Ag1 Cs1 F2 (P4/mmm, #123) by GW (G0W0 from PBE) => theoretical smallest direct gap 3.877 eV
Co3Ni (P-6m2) by DFT-PBEsol => calculated density 9.443 g/cc, mean distance to the closest neighbouring atom 2.434 Å, unit-cell parameter a 2.454 Å, c-axis lattice parameter 7.940 Å, shortest Ni–X distance (X any atom) 2.448 Å
scheelite-type SmAsO4 by DFT-PBEsol => formation energy from the elements -2.25 eV/atom
Pb1 Se1, sheet by hybrid DFT (HSE06) => theoretical smallest direct gap 2.664 eV